DFT results

La4Si2Sb in I-42d, Ga_Si, sublattice concentration 1/8 | mBEEF | near-Fermi-level density of states (DOS, window half-width ≈ 0.4 eV): 0.703 states/eV per atom
TiNb3C2N2 in I4/mmm, v_Nb⁰ (next to 4 C and 2 N), 32-site supercell | r2SCAN+D3(BJ)-ATM+SOC | near-Fermi-level density of states (DOS, window half-width ≈ 0.4 eV): 0.326 states/eV per atom
Ca5As3 in P63/mcm, Si_As, 8.33% Si-doped | TM | near-Fermi-level density of states (DOS, window half-width ≈ 0.4 eV): 0.254 states/eV per atom
U2SbN2 in I4/mmm, v_Sb⁰, 25-site supercell | rVV10 | near-Fermi-level density of states (DOS, window half-width ≈ 0.4 eV): 1.428 states/eV per atom | degree of spin polarisation around E_F: 84.65 % | total spin magnetic moment of the cell: 17.8 μ_B | maximum local spin moment: 1.337 μ_B